ScHf2Ni3 (P4/mmm) by r²SCAN -> ΔHf -0.43 eV/atom
NbIrSi (niobium iridium silicide) (Pnma, No. 62) by r²SCAN -> ΔHf -0.93 eV/atom
intermetallic NbV3Mo4 (P4/mmm, No. 123) by r²SCAN -> ΔHf -0.10 eV/atom
ordered Zr0.5Ti0.5CuSi2 (P4mm, No. 99) by r²SCAN -> ΔHf -0.48 eV/atom
Rb10Te4Se (I4/m) by r2SCAN+rVV10 -> ΔHf -1.20 eV/atom
Cs2NbSBr5 (I4mm, No. 107) by r2SCAN+rVV10 -> ΔHf -1.55 eV/atom
YAuGeTe3 (Cmcm) by r2SCAN+rVV10 -> ΔHf -0.62 eV/atom
ScPdPtZn (F-43m) by r²SCAN -> ΔHf -0.93 eV/atom
YCu2Zn4 (I4/mmm) by r²SCAN -> ΔHf -0.26 eV/atom
Li3CePa2Se6 (lithium cerium protactinium selenide) (C2/m, No. 12) by r²SCAN -> ΔHf -1.62 eV/atom
Ge2IF3 (C2221) by r2SCAN+rVV10 -> ΔHf -1.70 eV/atom
intermetallic La2Cu7Al3 (P2/m, No. 10) by r²SCAN -> ΔHf -0.34 eV/atom
intermetallic YbPt3 (Pm-3m, No. 221) by r²SCAN -> ΔHf -0.87 eV/atom
C18H15IO2S (P21) by r2SCAN+rVV10 -> ΔHf -0.10 eV/atom
AuSc6Se5 (gold scandium selenide) (C2/m, No. 12) by r²SCAN -> ΔHf -1.66 eV/atom
intermetallic V2Ni8Rh (C2/m, No. 12) by r²SCAN -> ΔHf -0.15 eV/atom
GaTiF5 (C2/c) by r2SCAN+U -> ΔHf -3.05 eV/atom
W9CoAl3C3 (tungsten cobalt aluminum carbide) (P63/mmc, No. 194) by r²SCAN -> ΔHf -0.10 eV/atom
AgReBr6 (R-3) by r2SCAN+rVV10 -> ΔHf -0.37 eV/atom
Na2Ag2CdBr6 (sodium silver cadmium bromide) (C2/m, No. 12) by r2SCAN+rVV10 -> ΔHf -1.08 eV/atom
intermetallic TiZnAl (P-6m2, No. 187) by r²SCAN -> ΔHf -0.36 eV/atom
intermetallic MgAu8In2 (Immm, No. 71) by r²SCAN -> ΔHf -0.24 eV/atom
Rb2BiScTe4 (P2/m) by r2SCAN+rVV10 -> ΔHf -1.09 eV/atom
intermetallic Ca2LaMg2In2 (R-3m, No. 166) by r²SCAN -> ΔHf -0.39 eV/atom